Computed values

(110)-oriented B2 LiTl surface, t<sub>film</sub> = 16.9 Å
functional: r²SCAN
vacuum work function: 3.52 eV

MgScZr (P4/nmm), (001) surface, 13.4 Å film
functional: HISS
remark: doubtful: it includes the strain energy of another functional's geometry
surface energy: 1.62 J/m^2

(101)-oriented Ta<sub>3</sub>WRu<sub>2</sub> surface (#123), t<sub>film</sub> = 6.0 Å
functional: GAM
remark: doubtful: it includes the strain energy of another functional's geometry
surface energy: 3.87 J/m^2

(010)-oriented TaPt<sub>2</sub>Se<sub>3</sub>Te<sub>3</sub> surface (#8), t<sub>film</sub> = 3.8 Å
functional: r²SCAN
surface energy: 0.29 J/m^2

Hf<sub>4</sub>TaN<sub>4</sub> (#87)
functional: r2SCAN+SOC
average volume per atom: 12.5 Å³/atom

GaGeO<sub>3</sub> (#162)
functional: HSE06
remark: doubtful: it includes the strain energy of another functional's geometry
E<sub>form</sub>: -1.75 eV atom⁻¹

BaTl<sub>2</sub>Cr<sub>2</sub>O<sub>8</sub> (#166), neutral Ba interstitial, 26-site supercell
functional: r2SCAN+rVV10
calculated largest spacing between adjacent energy levels near the Fermi level: 1.091 eV
calculated occupied-unoccupied gap: 0.000 eV

LaZn<sub>2</sub>As<sub>2</sub> (#164)
functional: PBEsol
remark: without LO-TO splitting
highest-frequency Γ mode without LO–TO splitting: 205 cm^-1